{"compound": "Au₂BaO₂", "space_group": "I4₁/amd", "method": "DFT-r2SCAN", "electron effective mass in the ab plane [m_0]": 0.30, "effective mass of electrons along the crystallographic c axis [m_0]": 0.65}
{"compound": "Li2S2", "space_group": "P42/mnm", "method": "DFT-r2SCAN", "electron effective mass in the ab plane [m_0]": 0.55, "effective mass of electrons along the crystallographic c axis [m_0]": 0.73}
{"compound": "Ba₆S₁₄Zn₆Zr", "space_group": "I4/mcm", "method": "r2SCAN+rVV10", "electron effective mass in the ab plane [m_0]": 3.8, "effective mass of electrons along the crystallographic c axis [m_0]": 0.72}
{"compound": "ErO₂TeY", "space_group": "P2₁/m", "method": "DFT-r2SCAN", "electron effective mass along an axis tilted 10 degrees from [101̄] [m_0]": 0.43, "electron effective mass me* along the b direction [m_0]": 0.80, "electron effective mass along an axis tilted 18 degrees from [101] [m_0]": 0.99}
{"compound": "Cs₂O₁₂PdPu₃", "space_group": "C2/m", "method": "DFT-r2SCAN", "electron effective mass me* at 6° from a [m_0]": 1.4, "electron effective mass me* along the b direction [m_0]": 3.8, "electron effective mass along a direction 6° from the reciprocal axis c* [m_0]": 9.4}
{"compound": "K₃Pm₂Se₆Tm", "space_group": "C2/m", "method": "r2SCAN+rVV10", "electron effective mass me* along the b direction [m_0]": 0.47, "electron effective mass along [100] [m_0]": 0.47, "effective mass of electrons along the ab-plane normal [m_0]": 0.73}
{"compound": "CoO₈P₂Sr", "space_group": "R3̄", "method": "r2SCAN+U", "electron effective mass in the ab plane [m_0]": 12}
{"compound": "CsSe₃Ti", "space_group": "P1̄", "method": "r2SCAN+rVV10", "electron effective mass me* at 6° from a [m_0]": 0.73, "electron effective mass along a direction 12° from the reciprocal axis c* [m_0]": 1.5}
{"compound": "AgS₃Sb", "space_group": "R3̄", "method": "r2SCAN+rVV10", "electron effective mass in the ab plane [m_0]": 0.13, "effective mass of electrons along the crystallographic c axis [m_0]": 0.28}
{"compound": "Cs₂NbNiS₄", "space_group": "Fddd", "method": "r2SCAN+rVV10", "electron effective mass along [100] [m_0]": 9.7, "electron effective mass me* along the b direction [m_0]": 13}
{"compound": "C₁₄H₁₂CoN₈", "space_group": "P1̄", "method": "r2SCAN+rVV10", "electron effective mass me* at 8° from a [m_0]": 5.1, "electron effective mass me* (9° off the b-axis) [m_0]": 30}
{"compound": "AlFe₃Li₄O₈", "space_group": "R3̄m", "method": "r2SCAN+U", "electron effective mass in the ab plane [m_0]": 2.0}
{"compound": "Bi₃Mg₂Sr₂", "space_group": "C2/m", "method": "r2SCAN+rVV10", "electron effective mass along an axis tilted 20 degrees from [101] [m_0]": 0.15, "electron effective mass me* along the b direction [m_0]": 0.20, "electron effective mass along [101̄] [m_0]": 0.36}
{"compound": "Sr2SnS4", "space_group": "P21/c", "method": "r2SCAN+rVV10", "electron effective mass along an axis tilted 10 degrees from [101] [m_0]": 0.34, "electron effective mass me* along the b direction [m_0]": 0.41, "electron effective mass along an axis tilted 9 degrees from [101̄] [m_0]": 0.64}
{"compound": "Bi₂La₄S₉", "space_group": "Pnma", "method": "r2SCAN+rVV10", "electron effective mass me* along the b direction [m_0]": 0.52, "effective mass of electrons along the crystallographic c axis [m_0]": 0.89, "electron effective mass along [100] [m_0]": 1.3}
{"compound": "C₁₁H₁₈N₆", "space_group": "P1̄", "method": "r2SCAN+rVV10", "electron effective mass me* at 20° from a [m_0]": 3.4, "electron effective mass along an axis tilted 15 degrees from [11̄0] [m_0]": 3.5, "electron effective mass along a direction 16° from the reciprocal axis c* [m_0]": 7.1}
{"compound": "Mg₂MnS₆Sc₂", "space_group": "C2/m", "method": "DFT-r2SCAN", "electron effective mass along an axis tilted 2 degrees from [101] [m_0]": 0.54, "electron effective mass me* along the b direction [m_0]": 0.62, "electron effective mass along an axis tilted 2 degrees from [101̄] [m_0]": 2.0}
{"compound": "NaO₈OsP₂", "space_group": "C2/m", "method": "DFT-r2SCAN", "electron effective mass along [100] [m_0]": 5.6, "electron effective mass me* along the b direction [m_0]": 12}
{"compound": "CsKAgBr3", "space_group": "P21/m", "method": "r2SCAN+rVV10", "electron effective mass me* along the b direction [m_0]": 0.42, "electron effective mass at 4° from the c axis [m_0]": 0.61, "electron effective mass at 4° from the normal to the bc plane [m_0]": 0.91}
{"compound": "C₅H₉NO₃S", "space_group": "P1̄", "method": "r2SCAN+rVV10", "electron effective mass along an axis tilted 27 degrees from [11̄0] [m_0]": 3.5, "electron effective mass along an axis tilted 8 degrees from [111] [m_0]": 4.3, "electron effective mass along an axis tilted 15 degrees from [111̄] [m_0]": 12}
{"compound": "BeGeNa₂O₄", "space_group": "P2₁/c", "method": "DFT-r2SCAN", "electron effective mass at 26° from the normal to the bc plane [m_0]": 0.48, "effective mass of electrons in the plane perpendicular to that direction [m_0]": 0.44}
{"compound": "BiCa₂O₆Y", "space_group": "R3̄", "method": "DFT-r2SCAN", "electron effective mass in the ab plane [m_0]": 0.73, "effective mass of electrons along the crystallographic c axis [m_0]": 0.55}
{"compound": "Fe₃Ge₂V₂", "space_group": "R3m", "method": "DFT-r2SCAN", "electron effective mass in the ab plane [m_0]": 0.65, "effective mass of electrons along the crystallographic c axis [m_0]": 0.53}
{"compound": "AcNa₂O₆Pu", "space_group": "P2₁/c", "method": "DFT-r2SCAN", "electron effective mass along a direction 10° from the reciprocal axis c* [m_0]": 17, "electron effective mass me* along the b direction [m_0]": 23, "electron effective mass me* at 10° from a [m_0]": 24}